compound	symmetry	theory	remark	K/G	longitudinal wave speed c_L [km s⁻¹]	transverse elastic wave velocity v_t [km s⁻¹]	mean sound velocity v_m [km s⁻¹]	Θ_D [K]	κ_min [W/mK]
Ba2TiSe4	I4/mmm, #139	r2SCAN+rVV10	-	2.07	4.12	2.23	2.49	242	0.51
Y3Pd2Si3	Cmcm, #63	r2SCAN meta-GGA	metallic, and in good metals electrons carry most of the heat	1.67	5.58	3.22	3.58	395	0.92